formula & space group & method & remark & formation energy [eV/atom] \\
\hline
IrAl$_2$ & P4/mmm, no. 123 & SCAN & doubtful: it includes the strain energy of another functional's geometry & -0.84 \\